## bixbyite Y₂O₃, substitutional Ge on the Y site adjacent to H at an interstitial site (Ge_{Y}–Hᵢ), charge -1, spin 1/2, on the Y site with 6 O at a mean 2.28 Å, about C1 symmetry, nucleus: H with 1 O at 0.99 Å and 2 Y at 2.65 to 2.75 Å, part of the defect, 2.24 Å from the atom with the most spin
PBEsol on HSE06 geometries results
remark: this charge is never the stable one
isotropic ¹H HFCC a_iso: 7.24 MHz
electron–nuclear dipolar coupling A_dip of ¹H (A∥ = A_iso + 2A_dip): 14.4 MHz
N↑ − N↓ in the atom's Voronoi cell: 0.132 electrons

## hexagonal La₂O₃ (P3̄m1, #164), substitutional Si on the La site adjacent to H at an interstitial site (Si_{La}–Hᵢ), charge +1, spin 1/2, about C1 symmetry, nucleus: H with 1 O at 0.97 Å and 2 La at 2.79 to 2.82 Å, part of the defect, 2.79 Å from the atom with the most spin
PBEsol on HSE06 geometries results
remark: this charge is never the stable one; probably depends on the cell's size
isotropic ¹H HFCC a_iso: 0.17 MHz
electron–nuclear dipolar coupling A_dip of ¹H (A∥ = A_iso + 2A_dip): 0.77 MHz
N↑ − N↓ in the atom's Voronoi cell: 0.002 electrons